Calculations on GeSnO3 (Amm2, no. 38) with GW (G₀W₀@LDA) yield a calculated smallest direct gap of 3.638 eV.